Computed values

With r²SCAN+U shifted to the HSE06 gap, we obtain for monoclinic MgMn2O4 (magnesium manganite) in Cm a refractive index extrapolated to infinite wavelength of 2.18, an ion-clamped dielectric constant of 4.74, a real refractive index (589 nm) of 2.34, a long-wavelength birefringence of 0.143, a refractive-index anisotropy at 589 nm of 0.211 and a direct absorption onset at α = 1 μm⁻¹ of 2.33 eV.
With r²SCAN+SOC, we obtain for rhombohedral MgSn(SO4)3 in R3c a spin splitting of the valence band of 0.00 meV and a CB spin splitting of 0.00 meV.
Calculations on monoclinic Ba2Sr4Ca3 in C2/m with r2SCAN meta-GGA yield a d_NN(Sr–Ca) of 4.03 angstrom and a d_NN(Ba–Ca) of 4.06 angstrom.
With r²SCAN+rVV10, we obtain for C6H18N2O6S2Zn in C2/c a splitting of the top two valence bands of 0.00 eV.
With r2SCAN meta-GGA, we obtain for cubic ScMgRh4 in F-43m an average volume of scandium atoms by Bader partitioning of 11.1 Å3, an average volume of magnesium atoms by Bader partitioning of 6.0 Å3 and an average volume of rhodium atoms by Bader partitioning of 19.7 Å3.
With r²SCAN+U, we obtain for LiNiCo2F8 in Cmmm a spontaneous magnetization of 0.45 T and a spin polarization at the Fermi level of -100 %.
With r2SCAN meta-GGA, we obtain for Ba3Pd4In2 in C2/m a n(Ba 5p) per atom summed over filled states of 6.0, an occupied Ba 5p band center relative to the Fermi level of -13.97 eV, a n(Pd 4d) per atom summed over filled states of 9.5, an occupied Pd 4d band center relative to the Fermi level of -2.76 eV, a n(In 5s) per atom summed over filled states of 1.4 and an occupied In 5s band center relative to the Fermi level of -5.63 eV.
With r2SCAN meta-GGA, we obtain for hexagonal La10Sn3As3 in P-62m a V/N of 31.7 Å3/atom.
Calculations on cubic Zr3Zn in Pm-3n with r2SCAN meta-GGA yield a n(Zr 4d) per atom summed over filled states of 3.3, an occupied Zr 4d band center relative to the Fermi level of -1.23 eV, a n(Zn 3d) per atom summed over filled states of 9.9 and an occupied Zn 3d band center relative to the Fermi level of -6.84 eV.
Calculations on monoclinic La2PtAgZn in P2_1/m with r2SCAN meta-GGA yield a main component V_zz of the EFG tensor at Ag of 10.4 ×10²¹ V/m², a silver electric field gradient (EFG) asymmetry parameter of 0.01, a main component V_zz of the EFG tensor at Zn of -4.06 ×10²¹ V/m², a zinc electric field gradient (EFG) asymmetry parameter of 0.39, a size of the Zn NMR quadrupolar coupling C_Q of 12.0 MHz and a maximum zinc nuclear quadrupole resonance (NQR) frequency of 3.49 MHz.
Calculations on tetragonal TlNdMo2O8 in P4/nnc with r2SCAN meta-GGA (remark: 4f levels left out) yield a calculated slope of the minimum direct gap vs. ln(V/V_0) of 6.40 eV and a B of 51.6 GPa.
Calculations on orthorhombic K3InCl4 in Cmmm with r²SCAN+rVV10 yield a calculated band gap of 3.72 eV.